DFT results

Q: What does DFT-PBE give for LiFe6In3Sb3 in P-6m2?
A: The average DOS within approximately ±0.4 eV of the Fermi level is 0.663 states/eV per atom, the spin polarization P close to the Fermi level is -32.69 % and the largest local magnetic moment (spin contribution) is 2.246 μB.

Task: estimate the PBE+U result for trigonal BaNi2O8Si2 in P-3m1, #164.
Answer: average volume per atom 15.9 Å³/atom

Task: estimate the DFT-PBEsol result for monoclinic CrSe2V in C2/m, #12 (biaxially strained by +2% in the (001) plane, cell otherwise fixed).
Answer: average DOS within approximately ±0.4 eV of the Fermi level 0.676 states/eV per atom and largest local magnetic moment (spin contribution) 3.731 μB

Q: What does DFT-PBEsol give for orthorhombic Ag3Cu3SbSn in Pmm2, #25 (+1% equibiaxial strain in (001))?
A: The lattice parameter a is 4.503 Å, the cell parameter along the b axis is 5.851 Å, the length of lattice vector c is 5.009 Å, the crystallographic density Dx is 9.496 g/cm³, the average distance from each atom to its closest neighbor is 2.759 Å and the shortest bond length from Ag to its first coordination sphere is 2.754 Å.